First-principles data

| Crystal | Symmetry | Case | Theory | Result |
|---|---|---|---|---|
| Ru$_5$CoAl$_6$ | P4/mmm, tetragonal | - | DFT (PBEsol) | density of states N(E) averaged over approximately E$_F$ ± 0.4 eV 0.731 states/eV per atom |
| yttrium orthoaluminate (YAlO$_3$) | P3m1, trigonal | -3% biaxial strain in the (0001) plane, other dimensions held | DFT (PBEsol) | strain energy per atom 28.98 meV atom⁻¹; mean in-plane normal stress in the tension-positive convention -13.78 GPa |
| Hf$_2$CGe | R3m, rhombohedral | - | MACE-MPA-0 (machine-learned potential) | G$_H$ 77.70 GPa; modulus of elasticity (Hill average) 200.2 GPa; C11 256.5 GPa; C12 116.8 GPa; C13 103.5 GPa; C33 260.8 GPa |
| In$_3$GaP$_2$Sb$_2$ | C2, monoclinic | - | HSE06 hybrid DFT | average volume per atom 28.4 Å³/atom |